DFT results

compound  case  method  remark  BDE at 0 K [eV]
gas-phase dissociation SiMe2(NHSiMe3) → SiMe2 + NHSiMe3  -  r²SCAN-D4//ωB97X-D3(BJ)  not checked against measurements  3.83
the gas-phase dissociation BH2(iPr) → BH2 + iPr  -  ωB97M-V//ωB97X-D3(BJ)  not checked against measurements  4.22
gas-phase dissociation TaEtCl → TaCl + C2H5  -  CCSD(T)//ωB97X-D3(BJ)  not checked against measurements; a ground state's spin is unsure; spin-contaminated  3.14
gas-phase dissociation WCp2H → WCpH + Cp  -  ωB97M-V//ωB97X-D3(BJ)  not checked against measurements  5.41
reaction Si(SiH3)Cl3(g) → Si(SiH3)Cl2(g) + Cl(g)  -  B2GP-PLYP-D3(BJ)//ωB97X-D3(BJ)  not checked against measurements  4.53
the gas-phase dissociation Hf(MeCp)(NMe2) → Hf(MeCp) + NMe2  -  ωB97M-V//ωB97X-D3(BJ)  not checked against measurements; a ground state's spin is unsure; spin-contaminated  3.86
gas-phase dissociation BaMe2 → BaMe + CH3  -  r²SCAN-D4//ωB97X-D3(BJ)  not checked against measurements  1.90
gas-phase dissociation ZnCl(StBu) → ZnCl + StBu  -  ωB97M-V//ωB97X-D3(BJ)  not checked against measurements  3.41
reaction FeBr2(g) → FeBr(g) + Br(g)  -  ωB97M-V//ωB97X-D3(BJ)  not checked against measurements; a ground state's spin is unsure  4.12
reaction SiCl3(NSi2H6)(g) → SiCl2(NSi2H6)(g) + Cl(g)  -  r²SCAN-D4//ωB97X-D3(BJ)  not checked against measurements  4.64
the gas-phase dissociation IrCp(CO)(NH3) → IrCp(NH3) + CO  -  PBE0-D3(BJ)//ωB97X-D3(BJ)  not checked against measurements  3.05
gas-phase dissociation AlCl3(PMe3) → AlCl2(PMe3) + Cl  -  ωB97M-V//ωB97X-D3(BJ)  not checked against measurements  5.39
reaction MoCl(CO)(g) → Mo(CO)(g) + Cl(g)  -  PBE0-D3(BJ)//ωB97X-D3(BJ)  not checked against measurements  4.75
the gas-phase dissociation RuOF3 → RuOF2 + F  -  ωB97M-V//ωB97X-D3(BJ)  not checked against measurements  2.93
gas-phase dissociation MoO2Me → Mo(O)Me + O  -  r²SCAN-D4//ωB97X-D3(BJ)  not checked against measurements  6.76
reaction C2H5(g) → CH3CH(g) + H(g)  parent molecule: ethyl radical  ωB97M-V//ωB97X-D3(BJ)  not checked against measurements; a ground state's spin is unsure  4.59
gas-phase dissociation SiH3(OEt) → SiH2(OEt) + H  -  B2GP-PLYP-D3(BJ)//ωB97X-D3(BJ)  not checked against measurements  3.84
InH3(PH3)(g) dissociating to InH3(g) and PH3(g)  -  CCSD(T)//ωB97X-D3(BJ)  not checked against measurements  0.39
gas-phase dissociation SnCl2(py) → SnCl2 + pyridine  py: pyridine  ωB97M-V//ωB97X-D3(BJ)  not checked against measurements  1.01
gas-phase dissociation HfCp2(OH) → HfCp2 + OH  -  ωB97M-V//ωB97X-D3(BJ)  not checked against measurements; a ground state's spin is unsure  5.57
gas-phase dissociation BMe(NMe3) → BMe + NMe3  -  B2GP-PLYP-D3(BJ)//ωB97X-D3(BJ)  not checked against measurements  0.54
gas-phase dissociation Mo(OMe)4 → Mo(OMe)3 + OCH3  -  r²SCAN-D4//ωB97X-D3(BJ)  not checked against measurements; a ground state's spin is unsure  3.11
gas-phase dissociation ZrCpMe → ZrMe + Cp  -  ωB97M-V//ωB97X-D3(BJ)  not checked against measurements; a ground state's spin is unsure  4.49
the gas-phase dissociation AlH(tBu) → Al(tBu) + H  -  CCSD(T)//ωB97X-D3(BJ)  not checked against measurements  1.96
bond scission in a free Rh(PF3) molecule yielding Rh and PF3  -  PBE0-D3(BJ)//ωB97X-D3(BJ)  not checked against measurements; a ground state's spin is unsure; an atom's spin-orbit lowering may be too small  2.17
gas-phase dissociation WF5(NHtBu) → WF4(NHtBu) + F  -  r²SCAN-D4//ωB97X-D3(BJ)  not checked against measurements  4.71
gas-phase dissociation Rh(allyl)3 → Rh(allyl)2 + allyl  -  PBE0-D3(BJ)//ωB97X-D3(BJ)  not checked against measurements  1.96
reaction SiHClI2(g) → SiHI2(g) + Cl(g)  -  ωB97M-V//ωB97X-D3(BJ)  not checked against measurements  4.53
the gas-phase dissociation BuPO3H2 → CH3CHCH2CH2P(O)(OH)2 + H  parent molecule: butylphosphonic acid  PBE0-D3(BJ)//ωB97X-D3(BJ)  not checked against measurements  4.00
the gas-phase dissociation RuCp(SiH3)(CO)2 → Ru(SiH3)(CO)2 + Cp  -  B2GP-PLYP-D3(BJ)//ωB97X-D3(BJ)  not checked against measurements  5.05
gas-phase dissociation AuMe3 → AuMe2 + CH3  -  ωB97M-V//ωB97X-D3(BJ)  not checked against measurements  1.75
reaction SiH2Cl(g) → SiH2(g) + Cl(g)  -  B2GP-PLYP-D3(BJ)//ωB97X-D3(BJ)  not checked against measurements  3.72